Calculated properties

hexagonal VB2, -1% biaxial strain in the (0001) plane by GGA-PBE => strain normal to the (0001) plane 0.535 %
Cu3Se2 (Cmm2), -3.6% biaxial strain in the (001) plane by revPBE => density of states within about 0.2 eV of the Fermi level 0.763 states/eV per atom
TaNbO5 (Pm), +2% uniaxial strain along [001] by LDA (remark: doubtful) => lattice constant b 3.802 Å, mean distance to the nearest neighbour 1.891 Å, shortest distance from O to its first shell of neighbours 1.837 Å
ZrO2 (P42/nmc) by WC => shear modulus (Hill average) 89.59 GPa, Young's modulus (Hill average) 234.7 GPa, elastic constant C11 391.5 GPa, elastic constant C12 228.5 GPa, elastic constant C13 79.15 GPa [lab value: Young's modulus 210 GPa (tetragonal, ceramic, Y2O3-stabilised (Y-TZP)); ZrO2 (baddeleyite, P21/c): shear modulus 97 GPa]
LaLi2Al3 (P6/mmm) by MACE-MPA-0 (machine-learned potential) => shear modulus (Hill average) 40.64 GPa, Young's modulus (Hill average) 97.62 GPa, elastic constant C11 101.8 GPa, elastic constant C12 28.66 GPa, elastic constant C13 29.67 GPa, elastic constant C33 110.5 GPa
Pd4InBi (P-6m2) by GGA-PBEsol => density 12.08 g/cm³, mean distance to the nearest neighbour 2.689 Å, lattice constant a 4.596 Å, lattice constant c 5.631 Å, mean distance from the Pd site to its first shell of neighbours 2.865 Å
Mo4AlS8 (F-43m) by r²SCAN (remark: doubtful: it includes the strain energy of another functional's geometry) => formation energy -1.02 eV per atom
Li8SrMgB4O12 (P2/m) by PBE+D3(BJ) (remark: doubtful: it includes the strain energy of another functional's geometry) => formation energy -2.48 eV per atom
ordered SnS0.6Se1.4 (P3m1) by HSE => theoretical band gap 1.21 eV
Fe3Ge (Pm-3m), -1.5% uniaxial strain along [110], other dimensions held by GGA-PBEsol => theoretical band gap 0.00 eV
ordered Ta0.5Nb0.5N (P-6m2) by GGA-PBEsol => density of states within about 0.2 eV of the Fermi level 0.069 states/eV per atom
Cd3SSeTe (Imm2), on the lattice of Hg3SSeTe by optB88-vdW => theoretical band gap 0.44 eV
L12 Ni3Mn (Pm-3m) by GGA-PBE => density of states within about 0.2 eV of the Fermi level 1.007 states/eV per atom, spin polarisation near the Fermi level 8.05 %, largest spin moment on one atom 3.039 μB [lab value: ordered moment 3.2 μB (for Mn, ordered alloy)]
beta-Si3N4, -1% uniaxial strain along [0001] by GGA-PBE => hole mass (harmonic mean over directions) 1.066 m_e
CrMoO6, 2D sheet, -1% biaxial strain in its plane by LDA+U => theoretical band gap 1.00 eV
ordered Cd0.5Hg0.5S (P-4m2), on the lattice of CdHgSe2 by GGA-PBEsol => theoretical band gap 0.00 eV